Simulation summary

Within r²SCAN+rVV10, HBr/MgO(100), clean surface (coverage 0.71 × 10¹⁴ cm⁻², molecular state) (remark: at best metastable, as a reacted form is lower in r2SCAN+rVV10) is found to have a net atoms-in-molecules (Bader) charge on the adsorbate of -0.05 e and a VL shift upon adsorption of -0.15 eV. An ordered monolayer of the phosphonic acid C10H6F17O3P (R-PO(OH)2 → RPO3H* + ½ H2, R = 1H,1H,2H,2H-perfluorodecyl) on bare Mo(110) (3.58 molecules per nm², 1 per cell) was studied in optB88-vdW on rev-vdW-DF2 geometries (remark: this kind of calculation missed its lab check; such changes were mostly too negative; noisy by about 0.05 eV), where its work function shift ΔΦ on coating equals -0.28 eV.